Formula & Symmetry & System & Theory & Remark & Result \\
\hline
alpha-Al2O3 & R-3c & interstitial Pt, net spin 1 μB at charge -1 and 0 μB at charge -2, in a metastable form at charge -1 & HSE06 & one charge is never the lowest (negative U); such energies were too low in their lab check & Eem for electron capture at q = -1 (vertical, if radiative) 1.18 eV; vertical photoionization energy for electron emission from charge state -2 5.44 eV; vertical emission energy for radiative capture of a hole by the defect in charge state -2 2.67 eV; vertical hole photoionization energy of the defect in charge state -1 6.93 eV \\
monoclinic HfO2 & - & Ta–H complex (Ta_Hf–H_i), net spin 0 μB at charge +2 and 1 μB at charge +1, in a metastable form at charge +1 & DD-r2SCAN & one charge is never the lowest (negative U); the pair isn't bound at some charges; the host also self-traps holes; such values missed their lab check & vertical emission energy for radiative capture of a hole by the defect in charge state +1 3.81 eV; vertical hole photoionization energy of the defect in charge state +2 5.68 eV \\